Simulation summary

formula & symmetry & case & theory & remark & result & observed \\
\hline
S₂Sc₅Se₅ & C2/m, No. 12 & - & DFT (r2SCAN) & - & volume 21.3 Å³ per atom & - \\
LaIrO3 & Pnma & - & hybrid DFT (HSE06) & - & calculated least direct gap 2.30 eV & - \\
BeLi₂S₄Si & Pc, No. 7 & temperature: 300 & hybrid DFT (HSE06) & - & lattice thermal conductivity in its best direction at 300 K by the Boltzmann equation in HSE06 13.83 W/(m K); mean lattice thermal conductivity with one isotope of each element at 300 K by the Boltzmann equation in HSE06 13.53 W/(m K); share of the heat-carrying phonons' scattering that is by four-phonon collisions at 300 K by the Boltzmann equation in HSE06 8.1 %; free path beyond which half of the heat is carried at 300 K by the Boltzmann equation in HSE06 134.4 nm; lattice thermal conductivity along a at 300 K by the Boltzmann equation in HSE06 13.26 W/(m K); lattice thermal conductivity along b at 300 K by the Boltzmann equation in HSE06 13.01 W/(m K) & - \\
Mg₃STe₂ & Cc, No. 9 & - & r²SCAN+rVV10 & - & net moment 0.00 μB per atom & - \\
C₂F₆(101̄) surface & C2/m, No. 12 & - & r²SCAN+rVV10 & - & surface energy 0.11 J/m² & - \\
Ag₄CdSr & Cmmm, No. 65 & - & DFT (r2SCAN) & - & energy of formation -0.21 eV per atom & - \\
NiV & P4/mmm, No. 123 & - & DFT (r2SCAN) & - & density 7.87 g/cm³; energy above competing phases 20 meV/atom; cohesive energy 4.82 eV/atom; states at Fermi level 0.86 per eV per atom & - \\
Dy3GaS6 & Cmc21 & (221) surface & DFT (r2SCAN) & - & surface energy 0.61 J/m² & - \\
TiSn4O10 & P-1 & - & r²SCAN+rVV10 & - & net moment 0.00 μB per atom & - \\
Zn3TeS2 & Cc & (33-1) surface & DFT (r2SCAN) & - & surface energy 0.42 J/m² & - \\
B4C & Cm & - & DD-r²SCANH & - & calculated band gap 4.08 eV & B4C (R-3m): band gap 2.09 eV (boron carbide, exact stoichiometry not stated; later revised value) \\
chalcopyrite CdSnP2 & I-42d & - & HSEsol & without LO-TO splitting & top optical phonon 361 cm⁻¹ & - \\
I₄O₃W₂ & C2/m, No. 12 & - & r²SCAN+D4 & the magnetic order is undecided & net moment 0.05 μB per atom & - \\
Tm3Al5O12 & Ia-3d & - & HSE06+D3 & - & density 6.73 g/cm³; energy above competing phases 4 meV/atom & density 6.48 g/cm³ (garnet) \\
Ge₃Te₄ & Fd3̄m, No. 227 & - & DFT (r2SCAN) & - & bulk modulus 47 GPa & - \\
Rb2Zn3SiP4 & C222 & - & G0W0 with spin-orbit coupling & - & calculated band gap 1.68 eV & - \\
OScZr₃ & Pm3̄m, No. 221 & - & DFT (r2SCAN) & - & volume 18.8 Å³ per atom & - \\
Ba₃Er₄O₉(011̄5) surface & R32, No. 155 & - & DFT (r2SCAN) & - & surface energy 1.09 J/m² & - \\
Cu₂S₄TaTl & Ama2, No. 40 & - & DFT (r2SCAN) & - & electronic permittivity by r2SCAN 6.39 & - \\
Cu₂GaHf(202̄3) surface & P6₃/mmc, No. 194 & - & DFT (PBEsol) & - & surface energy 2.11 J/m² & - \\
H₆Nb₂Zr(110) surface & Immm, No. 71 & - & r²SCAN+rVV10 & - & surface energy 1.49 J/m² & - \\
Cr3Si & Pm-3n & (211) surface & DFT (r2SCAN) & - & work function 4.14 eV & Cr3Si (phase not stated): work function 3.23 eV (1400 K, thermionic emission) \\
CuHg2BSe4 & I-42m & - & DFT (r2SCAN) & - & density 7.25 g/cm³; energy above competing phases 77 meV/atom; cohesive energy 2.80 eV/atom & - \\
ordered ZnSnAs₀.₅P₁.₅(311̄) surface & C2, No. 5 & - & DFT (r2SCAN) & may be polar & surface energy 0.90 J/m² & - \\